- gallium zinc oxide (amorphous, 2 Ga per 1 Zn), Ga atom (bonded to 4 O; 3.96 Å from the defect) at interstitial H (charge -1; as a hydroxyl; nearest metals Ga at 2.4 Å, Ga at 2.4 Å, Ga at 2.6 Å, Ga at 2.9 Å and Ga at 3.0 Å): r2SCAN (remark: such values missed their lab check; a learned potential made the glass; metals trap two of the electrons; includes a lasting rearrangement of the glass) nuclear quadrupole coupling constant C_Q of ⁷¹Ga 8.6 MHz, EFG asymmetry parameter η 0.46